Computed values

single-silanol-terminated (101) surface of α-cristobalite SiO₂ with a hydroxyl density of 4.9 nm⁻², etch step (*NH)(*O)2SiF + HF(g) + NH3(g) → (*NH)(*O)SiF2 + *OH + NH3(g) (HF breaking the Si-O back bond, with NH3 as the proton's relay; NH in place of one of the site's O neighbours), supercell cross-section 1.63 nm² | rev-vdW-DF2//r2SCAN+rVV10 (remark: r2SCAN+rVV10 missed its lab check on barriers; a barrierless path may exist; the saddle may be that of another motion) | ETS (relative to separated reactants) -0.26 eV | reverse barrier from an intermediate 0.13 eV